Calculated properties

Formula; Case; Functional; Remark; Result
reaction Ni(Me-amd)2* → Ni(CH3NC(CH3)NCH2)(Me-amd)* + H* on Ni/Si-terminated NiSi(111); Me-amd: N,N'-dimethylacetamidinate; RPBE//rev-vdW-DF2; this method puts whole depositions too far uphill; energy change of the surface reaction, each species adsorbed on its own -1.09 eV
amorphous TiO2 with 4.1 OH per nm²; "reaction O-[C3H9Si]* + MoCl5 → O-MoCl4* + [C3H9Si]Cl at a full inhibitor layer of (dimethylamino)trimethylsilane (bound by SiMe3(NMe2) + H* → SiC3H9* + C2H7N; 3.4 per nm²), less one molecule per cell,, 1.46 nm² cell"; r2SCAN+rVV10; "not checked against measurements; one patch of a glass that a learned potential made; the separated products may be too high"; net reaction energy with reactants and products at infinite separation -1.22 eV
AlN(0001), with NH2 on three in four of the top Al atoms and NH3 on the rest; reaction N-H* + HfCp(NMe2)3 → N-Hf(NMe2)3* + CpH (HfCp(NMe2)3 = (cyclopentadienyl)tris(dimethylamido)hafnium), 1.00 nm² cell; r2SCAN+rVV10; "not checked against measurements; the polar slab has an unscreened field"; ΔEr for non-interacting reactants going to non-interacting products, with the surface annealed 0.49 eV
β-Si3N4(0001) surface with 6.0 NH2/nm² and 6.0 NH/nm²; reaction N-H* + MoCl5 → N-MoCl4* + HCl (first ligand exchange), 1.50 nm² surface cell; HSE06-D3(BJ)//r2SCAN+rVV10 with a ωB97M-V cluster correction; "not checked against measurements; other bonds change too"; net reaction energy including product desorption, from separated reactants to separated products -2.34 eV
hydroxyl-terminated α-Al2O3(0001), 15.3 bridging OH per nm²; "reaction O-H* + O-Co(C5H5)* → (O)2Co* + CpH (later ligand exchange; following O-H* + CoCp2 → O-Co(C5H5)* + CpH; the grafted Co is bonded to one O and two OH of the surface), 1.37 nm² surface cell"; RPBE//r2SCAN+rVV10; "not checked against measurements; its electronic state is in doubt; the initial surface has a lower form; the reference surface isn't in its lowest form; the surface rearranged as it relaxed"; "reaction energy to the separated products 1.71 eV; reaction energy to separated products at the most favourable site found 1.29 eV; ΔEr to the adsorbed product state, prior to desorption 0.84 eV"
amorphous sp²-BN; reaction B-N + H2 → B-H + H-N of one molecule with one B-N bond, breaking one 1.48 Å bond, chosen for its low saddle-point energy, between an attacked B with 3 N ligands and a leaving N linking 3 B at 102° and 143° to the bond; PBE0-D3(BJ) on r2SCAN+rVV10 geometries; "the same calculation in r2SCAN+rVV10 missed its lab check on reaction energies; the glass is a bond-switching model; other bonds change too"; E(product) − E(empty glass) − E(free molecule) -1.77 eV
bare TiN(100) slab; "reaction Mo(MeCp)(CO)2(NO) → O* + C8H7MoNO2* (Mo(MeCp)(CO)2(NO) = dicarbonyl(methylcyclopentadienyl)(nitrosyl)molybdenum) at a full inhibitor layer of acetylacetone (enol) (bound by Hacac → C5H7O2* + ½ H2; 3.4 per nm²), 1.78 nm² supercell"; r2SCAN+rVV10; "not checked against measurements; a product has no bond to the surface, and might desorb; its electronic state is in doubt"; final-state energy with products adsorbed, relative to reactants at infinite separation -1.19 eV
Cu(111) (clean surface); reaction SiH3(nBu) → SiH2(nBu)* + H* (SiH3(nBu) = butylsilane), 0.88 nm² supercell; r2SCAN+rVV10; not checked against measurements; E(adsorbed products) − E(separated reactants), with the surface annealed -1.54 eV
NiCl2 (10-14); ligand transfer Cl* + Si(CH3)3(NMe2) → NMe2* + SiCl(CH3)3, which hands NMe2 to a top Ni atom (originally bonded to 5 Cl), 1.44 nm² surface cell; rev-vdW-DF2//r2SCAN+rVV10; "not checked against measurements; its electronic state is in doubt"; reaction energy before product desorption, relative to the separated reactants 0.07 eV
Mo(110) (clean surface); "reaction C3H10NSi* + H2 → C3H11NSi + H* at a full inhibitor layer of hexamethyldisilazane (bound by SiMe3(NHSiMe3) → SiC3H10N* + SiC3H9*; 1.3 per nm²), 1.54 nm² supercell"; RPBE//r2SCAN+rVV10; r2SCAN+rVV10 missed its lab check on layers' densities and losses; "final-state energy with products adsorbed, relative to reactants at infinite separation -0.27 eV; net reaction energy with reactants and products at infinite separation -0.45 eV; by-product desorption energy -0.18 eV"
loss of one F atom from adsorbed SiF2N(CH3)2 to the surface, forming SiFN(CH3)2* and F*, on Si-terminated TiSi2 (C54) (111); -; RPBE//rev-vdW-DF2; not checked against measurements; energy change of the surface reaction, each species adsorbed on its own 0.69 eV
CCCHCC* dissociation into CHCC* and C2* on the Al/Ni-terminated NiAl(110) surface; -; r2SCAN+rVV10//rev-vdW-DF2; not checked against measurements; energy change of the surface reaction, each species adsorbed on its own 0.34 eV
bare Ru(0001); "reaction Hf(NEtMe)4 → C12H31HfN4* + H* (by C-H scission; Hf(NEtMe)4 = tetrakis(ethylmethylamido)hafnium) at a full inhibitor layer of (dimethylamino)trimethylsilane (bound by SiMe3(NMe2) → SiC5H14N* + ½ H2; 1.9 per nm²), less one molecule per cell,, 1.57 nm² cell"; rev-vdW-DF2//r2SCAN+rVV10; "not checked against measurements; the inhibitors move aside, over an unknown barrier"; final-state energy with products adsorbed, relative to reactants at infinite separation -2.53 eV
otherwise clean Si(001)-(2×1) with one subsurface Ge atom directly below the reaction site; "reaction SiH2Cl* → SiH2* + Cl* (decomposition of an adsorbed fragment; the group's Cl moves to a surface Si atom that is three or more bonds from its site, and its Si atom bonds to a surface Si atom that is two bonds from its site) at the two atoms of one dimer (Si-SiH2Cl and Si-Cl), 2.36 nm² surface cell"; RPBE//r2SCAN+rVV10; "not checked against measurements; a state with two lone dangling bonds may have a lower, spin-polarized form"; reaction energy (negative = exothermic) -0.34 eV
amorphous SiO2 with 4.1 OH per nm²; "reaction O-H* + Ru(PhEt)(Et-chd) → O-Ru(PhEt)(Et-chd·H)* (Ru(PhEt)(Et-chd) = (1-ethyl-1,4-cyclohexadiene)(ethylbenzene)ruthenium) at a full inhibitor layer of acetic acid (bound by AcOH + OH* → C2H3O2* + H2O; 3.4 per nm²), 1.45 nm² cell"; HSE06-D3(BJ)//r2SCAN+rVV10; "not checked against measurements; a spectator ligand has slipped on or left its metal; one patch of a glass that a learned potential made; the slab has a lower form"; final-state energy with products adsorbed, relative to reactants at infinite separation 1.31 eV
H atom transfer from adsorbed CHCHCHC to the Al-terminated θ-CuAl2(001) surface, leaving CCHCHC*; -; RPBE//rev-vdW-DF2; not checked against measurements; energy change of the surface reaction, each species adsorbed on its own 0.46 eV
dimerized Si(100)-(2×1) surface saturated with one Cl atom per dimer atom; reaction Cl* + SiH3Cl → H* + SiH2Cl2, 1.18 nm² supercell; optB88-vdW//r2SCAN+rVV10; not checked against measurements; "final-state energy with products adsorbed, relative to reactants at infinite separation -0.40 eV; net reaction energy with reactants and products at infinite separation -0.03 eV; by-product desorption energy 0.37 eV"
dissociation of adsorbed cyclo[CH(SiH3)CHCHCHCH] into adsorbed Cp and SiH3 on Si-terminated PtSi(011) (lattice parameters b < a < c); -; optB88-vdW//rev-vdW-DF2; not checked against measurements; energy change of the surface reaction, each species adsorbed on its own -0.02 eV
Si2N2O glass; reaction Si-N + NH3 → Si-NH2 + H-N of one molecule with one Si-N bond, one site picked for a low product, d(Si–N) = 1.87 Å, CN(attacked Si) = 1 O + 3 N, CN(leaving N) = 3 Si, ∠Si–N–Si = 89° and 153° to this bond; r2SCAN+rVV10; "this method missed its lab check on reaction energies; a learned potential made the glass"; E(product) − E(empty glass) − E(free molecule) -1.15 eV
reaction TiH(N(CH3)2)2Cl* → Ti(N(CH3)2)2Cl* + H* on Al-terminated Al3Ti(110); -; r2SCAN+rVV10//rev-vdW-DF2; this method puts whole depositions too far uphill; energy change of the surface reaction, each species adsorbed on its own 0.29 eV
reaction Al(CH3)2(Cp)* → Al(CH3)2* + (Cp)* on Al-terminated RuAl(100); -; rev-vdW-DF2; this method puts whole depositions too far uphill; energy change of the surface reaction, each species adsorbed on its own 0.15 eV
COOH* → CO* + OH* on Co(0001); -; rev-vdW-DF2; not checked against measurements; energy change of the surface reaction, each species adsorbed on its own -1.04 eV
amorphous HfO2 with 6.7 OH per 100 Å² of surface; reaction O-H* + HfCp2Cl2 → O-Hf(C5H5)2Cl* + HCl (HfCp2Cl2 = dichlorobis(cyclopentadienyl)hafnium), 1.19 nm² supercell; r2SCAN+rVV10; "not checked against measurements; one patch of a glass that a learned potential made"; "final-state energy with products adsorbed, relative to reactants at infinite separation -0.78 eV; net reaction energy with reactants and products at infinite separation -0.27 eV; by-product desorption energy 0.51 eV"
Ta(NH3)F(ads) → Ta(NH3)(ads) + F(ads) on ε-TaN(10-11) (N termination); -; r2SCAN+rVV10//rev-vdW-DF2; this method puts whole depositions too far uphill; energy change of the surface reaction, each species adsorbed on its own 0.34 eV
H elimination from adsorbed cyclo[CH2CH2CH2CH2CH2CH2] to adsorbed cyclo[CH2CH2CH2CH2CH2CH] plus adsorbed H on the Si-terminated Mo5Si3(110) surface; -; optB88-vdW//rev-vdW-DF2; not checked against measurements; energy change of the surface reaction, each species adsorbed on its own -0.10 eV
elementary step Al(CH3CH(CH2)CH3)2F* → Al(CH3CH(CH2)CH3)F* + CH3CH(CH2)CH3* on the Al termination of γ-TiAl(110); -; rev-vdW-DF2; this method puts whole depositions too far uphill; energy change of the surface reaction, each species adsorbed on its own 0.00 eV
reaction Mo(CH3C(CH2)(CH3)N)((CH3)3CN)(N(CH3)2)2* → Mo((CH3)3CN)(N(CH3)2)2* + CH3C(CH2)(CH3)N* on Si-terminated hexagonal MoSi2(10-11); -; r2SCAN+rVV10//rev-vdW-DF2; this method puts whole depositions too far uphill; energy change of the surface reaction, each species adsorbed on its own -0.70 eV
the reaction Ru(CH3C(O)CC(CH3)O)(acac)* → Ru(acac)* + CH3C(O)CC(CH3)O* on Ru/Si-terminated CsCl-type RuSi(110); acac: acetylacetonate; r2SCAN+rVV10//rev-vdW-DF2; this method puts whole depositions too far uphill; energy change of the surface reaction, each species adsorbed on its own 0.19 eV
fluorosilicate glass (SiOF) with 7% F (modelled as Si36F8O68); reaction Si-O + NH3 → Si-NH2 + H-O of one molecule with one Si-O bond, lowest found in a search over such bonds; r2SCAN+rVV10; "this method missed its lab check on reaction energies; the glass is a bond-switching model"; E(product) − E(empty glass) − E(free molecule) -0.07 eV
decomposition of surface-bound CH3CNHCH2 to surface-bound CH3CNHCH and hydrogen adatom on Ir(111); -; r2SCAN+rVV10//rev-vdW-DF2; not checked against measurements; energy change of the surface reaction, each species adsorbed on its own -0.28 eV
*AlHCl2 → *AlCl2 + *H on Al3Ta(110) (Al-terminated); -; r2SCAN+rVV10//rev-vdW-DF2; this method puts whole depositions too far uphill; energy change of the surface reaction, each species adsorbed on its own 0.77 eV
m-ZrO2(-111) (clean); "reaction Hf(NMe2)3* → Hf(NMe2)2* + NMe2* (further dissociation; following Hf(NMe2)4 → Hf(NMe2)3* + NMe2*; the grafted Hf is bonded to three O of the surface), 1.33 nm² surface cell"; r2SCAN+rVV10; not checked against measurements; reaction energy (negative = exothermic) 1.26 eV